Simulation summary

At the rev-vdW-DF2 level, GaBNAs (P-6m2) (at 0.5 GPa) shows a volume of 15.9 Å³ per atom.